Computed values

Calculations on bis(cyclopentadienyl)cobalt adsorbed on a full inhibitor layer of (dimethylamino)trimethylsilane (bound by SiMe3(NMe2) + H* → SiC3H9* + C2H7N; 2.8 per nm²), less one molecule per cell, on amorphous SiO2 with 4.1 OH per nm² (1.45 nm² cell) with r2SCAN+rVV10 (remark: not checked against measurements; one patch of a glass that a learned potential made; the slab has a lower form) yield an adsorption energy of the intact molecule, negative when bound of -0.72 eV.
Calculations on MoO2Cl2 adsorbed on a full inhibitor layer of butanoic acid (bound by nPrCOOH + NH2* → C4H7O2* + NH3; 4.3 per nm²), less one molecule per cell, on amorphous Si3N4 with 4.3 NH2 and 4.3 NH per nm² (1.16 nm² cell) with r2SCAN+rVV10 (remark: not checked against measurements; one patch of a glass that a learned potential made; the slab has a lower form) yield an adsorption energy of the intact molecule, negative when bound of -0.86 eV.